Calculated properties

| compound | system | functional | remark | E_seg,min (from a substitutional site in bulk RuAl, negative if bound) [eV] |
|---|---|---|---|---|
| Ta_Al at the Σ3 (111)[1-10] STGB in CsCl-type RuAl | 0.62 nm² per solute atom | PBEsol | not checked against measurements | 0.56 |